Computed values

DFT-r2SCAN predicts that lithium vanadium fluoride (LiVF6) (Fm-3m) has an atomic volume of 14 Å³ per atom.

WC gives the Y-Ru-Co-Ni compound Y8Ru2CoNi (P422) a N(E) within ~0.4 eV of EF of 1.097 states/eV per atom.

DFT-HSE06 predicts that Cs4BaSr3As2Sb2 (Fmm2) (remark: doubtful: it includes the strain energy of another functional's geometry) has an alloy formation enthalpy from the P4mm parent compounds Cs2Sr2AsSb and Cs2Ba2AsSb of 3.200 meV per atom.

DFT-r2SCAN gives SrZrO2S (P4mm) a reciprocal of the direction-averaged inverse hole effective mass of 1.066 mₑ.

HISS predicts that the Ca-Pd-Al compound CaPdAl6 (P4/mmm) (-1.6% (001) biaxial strain) (remark: doubtful) has an energy relative to the unstrained structure of 4.264 meV per atom.

DFT-PBEsol gives scandium indium sulfide (Sc3InS6) (R3) a ΔHf of -1.6 eV per atom.

DFT-HSE06 gives Be5MgS4Te2 (P3m1) a theoretical Eg of 2.3 eV.

DFT-r2SCAN gives Au2CdGeSe2Te2 (Fmm2) a N(E) within ~0.2 eV of EF of 0.069 states/eV per atom.